Task: estimate the MACE-MPA-0 (machine-learned potential) result for La2CoNiSe6 (space group R-3) (remark: without LO-TO splitting).
Answer: highest optical phonon frequency at Γ 167 1/cm

Q: What does r2SCAN meta-GGA give for magnesium tin nitride (MgSnN$_{2}$) (space group #160) (remark: doubtful: it includes the strain energy of another functional's geometry)?
A: The E$_{f}$ is -0.35 eV/atom.